Simulation summary

Crystal	Theory	Remark	Result
film of hexagonal Ti(101̄0) on monoclinic MgWO₄(010)	r²SCAN+rVV10	this method failed a lab check: work of separation	interfacial work of separation 2.73 J/m2
film of tetragonal Nb₄O₅(100) on cubic ZnS(110)	r²SCAN+rVV10	this method failed a lab check: work of separation	interfacial work of separation 1.62 J/m2
film of cubic V₃Si(100) on cubic TiN(100)	r²SCAN+rVV10	-	interfacial work of separation 2.63 J/m2; shortest film–substrate distance 1.91 Å; ΔΦ (film relative to the substrate) 0.896 eV
film of fcc Ag(111) on pyrochlore Gd₂Sn₂O₇(110)	r²SCAN+rVV10	this method failed a lab check: work of separation	interfacial work of separation 0.712 J/m2